Computed values

Bi2Pd3As (Cmc21, #36)
functional: r2SCAN
ρ: 10.95 g/cm3
ΔE vs. competing phases: 10 meV atom⁻¹
cohesive energy of the solid: 3.60 eV per atom
total DOS at the Fermi energy: 0.40 per eV per atom

V2CuO6 (P-1, #2)
functional: r²SCAN+U
ρ: 3.93 g/cm3
ΔE vs. competing phases: -6 meV atom⁻¹

La4TcSi5O18 (P1)
functional: r2SCAN
ρ: 4.53 g/cm3
cohesive energy of the solid: 6.57 eV per atom

A-type Nd2O3
functional: r2SCAN
ρ: 7.21 g/cm3
ΔE vs. competing phases: 6 meV atom⁻¹
lab value: density 7.24 g/cm³ (293 K)

ordered Mg0.5Hg0.25Cd0.25S (I-42m, #121)
functional: r²SCAN+rVV10
ρ: 4.28 g/cm3
ΔE vs. competing phases: 43 meV atom⁻¹
cohesive energy of the solid: 3.30 eV per atom

BiSbS3 (Pnma)
functional: r²SCAN+rVV10
ρ: 5.72 g/cm3
ΔE vs. competing phases: 2 meV atom⁻¹
cohesive energy of the solid: 3.30 eV per atom

Sr3PbZr4As8O32 (C2, #5)
functional: PBEsol
ρ: 4.52 g/cm3
ΔE vs. competing phases: 54 meV atom⁻¹

Al11AuMg17 (Cm, #8)
functional: r2SCAN
ρ: 2.66 g/cm3
ΔE vs. competing phases: 5 meV atom⁻¹
cohesive energy of the solid: 2.55 eV per atom
total DOS at the Fermi energy: 0.32 per eV per atom

CrCu2Se4 (P-42m, #111)
functional: r²SCAN+rVV10
ρ: 5.27 g/cm3
ΔE vs. competing phases: 152 meV atom⁻¹
cohesive energy of the solid: 3.55 eV per atom

NiO (Fm-3m)
functional: r2SCAN
ρ: 6.88 g/cm3
cohesive energy of the solid: 4.91 eV per atom
lab value: density 6.67 g/cm³ (bunsenite), cohesive energy 4.7237 eV per atom (cubic, 0 K)

Sr (Im-3m)
functional: r²SCAN+rVV10
ρ: 2.67 g/cm3
ΔE vs. competing phases: 25 meV atom⁻¹
cohesive energy of the solid: 1.93 eV per atom
total DOS at the Fermi energy: 1.27 per eV per atom
lab value: density 2.52 g/cm³ (γ, bcc, high-temperature phase, actual measurement temperature unclear); Sr (fcc, Fm-3m): cohesive energy 1.7 eV per atom

Ga4Gd (Imma, #74)
functional: r2SCAN
ρ: 7.66 g/cm3
ΔE vs. competing phases: 36 meV atom⁻¹
cohesive energy of the solid: 3.51 eV per atom
total DOS at the Fermi energy: 0.33 per eV per atom

SnIn5Sb3Te (P1, #1)
functional: r²SCAN+rVV10
ρ: 5.60 g/cm3
ΔE vs. competing phases: 10 meV atom⁻¹
cohesive energy of the solid: 2.96 eV per atom

Sm3Ga4 (Immm)
functional: r2SCAN
ρ: 7.27 g/cm3
ΔE vs. competing phases: -2 meV atom⁻¹
total DOS at the Fermi energy: 0.48 per eV per atom

Cu2TiTe3 (C2/m)
functional: r²SCAN+rVV10
ρ: 6.64 g/cm3
ΔE vs. competing phases: -29 meV atom⁻¹
cohesive energy of the solid: 3.91 eV per atom
total DOS at the Fermi energy: 0.05 per eV per atom

PdNaRbSb2 (Cmcm, #63)
functional: r²SCAN+rVV10
ρ: 5.05 g/cm3
ΔE vs. competing phases: 48 meV atom⁻¹
cohesive energy of the solid: 2.90 eV per atom
total DOS at the Fermi energy: 0.21 per eV per atom